Simulation summary

InSe/InSe bilayer at 0° twist with its top layer translated halfway from AbbA BccB to AbbA CaaC registry, under +1% biaxial strain, stacking listed bottom to top, anions in uppercase by r²SCAN+rVV10 (remark: not checked against measurements) -> relative stacking energy (AbbA BccB set to zero) 20.26 meV per unit cell, interlayer separation measured between the facing planes of atoms 3.249 Å